Calculated properties

Task: estimate the HSE06 result for ordered InP0.4Sb0.6 (Cm).
Answer: calculated ε(lowest unoccupied) − ε(highest occupied) 0.028 eV

Q: What does PBEsol give for a neutral Sn-on-S antisite (site 2 of 5) in Hf2Sn2S5Se3 (Pm) (24-atom cell) (remark: doubtful: the cells may differ in a second way, such as a distortion that only some of them made, so their differences needn't come from the stated change)?
A: The calculated ε(lowest unoccupied) − ε(highest occupied) is 0.000 eV.

Task: estimate the TASK result for a neutral Se vacancy (site 3 of 4) in Cr5KSe8 (C2/m) (28-site supercell).
Answer: calculated ε(lowest unoccupied) − ε(highest occupied) 0.000 eV

Task: estimate the r²SCAN+SOC result for Al substituting for Ge (site 1 of 11) in Sn2Ge11Si3 (Pm) (2.27% Al).
Answer: calculated ε(lowest unoccupied) − ε(highest occupied) 0.000 eV

Q: What does HSE06 give for neutral interstitial O in InAgGeO4 (I-4) (28-site supercell)?
A: The calculated ε(lowest unoccupied) − ε(highest occupied) is 0.736 eV, the net spin magnetisation per cell is 0.000 μB and the maximum local spin moment is 0.341 μB.

Q: What does HSE06 give for Te substituting for Br (site 3 of 6) in RbGaBr6 (P1) (1 in 18)?
A: The calculated ε(lowest unoccupied) − ε(highest occupied) is 1.323 eV, the net spin magnetisation per cell is 1 μB and the maximum local spin moment is 0.442 μB.

Q: What does AM05 give for Ta substituting for Cd in CdAs2 (I4122) (1 in 8) (remark: doubtful: the moment doesn't fit the electron count, so bands are partly filled on this k-mesh)?
A: The calculated ε(lowest unoccupied) − ε(highest occupied) is 0.000 eV.

Q: What does PBEsol give for Ge replacing Sn (site 2 of 2) in PtSn2S3Se3 (P3m1) (1 out of 8)?
A: The calculated ε(lowest unoccupied) − ε(highest occupied) is 0.060 eV.

Q: What does LDA give for Cd replacing Hg in InHg2AgTe4 (I-42m) (1 out of 8)?
A: The calculated ε(lowest unoccupied) − ε(highest occupied) is 0.070 eV.

Task: estimate the r²SCANh result for Ag replacing Cd (site 3 of 4) in ZnCd4MgTe6 (P3m1) (1 out of 12).
Answer: calculated ε(lowest unoccupied) − ε(highest occupied) 0.000 eV

Task: estimate the optB88-vdW result for HfSnTe4 (Cmc21).
Answer: calculated ε(lowest unoccupied) − ε(highest occupied) 0.193 eV

Task: estimate the PBEsol result for Al substituting for In (site 2 of 4) in In4NAs3 (P21) (1 in 16).
Answer: calculated ε(lowest unoccupied) − ε(highest occupied) 0.044 eV